DFT results

Sr2HfReO6 (space group P21/c) by r2SCAN meta-GGA → density 8.04 g/cm³, energy above competing phases 38 meV/atom, cohesive energy 6.43 eV/atom
cubic CaY2Se4 (space group Fd-3m) by r2SCAN+rVV10 → density 4.17 g/cm³, energy above competing phases 69 meV/atom, cohesive energy 5.27 eV/atom [observed: CaY2Se4 (Yb3Se4 type): density 4.47 g/cm³ (X-ray)]
tetragonal NaFeS2 (space group I-42d) by r2SCAN meta-GGA → density 2.52 g/cm³, energy above competing phases 104 meV/atom, cohesive energy 3.73 eV/atom
UO2F2 (space group R-3m) by r2SCAN meta-GGA → density 6.15 g/cm³, energy above competing phases -109 meV/atom, cohesive energy 6.05 eV/atom [observed: density 6.37 g/cm³ (calculated from X-ray cell, X-ray diffraction)]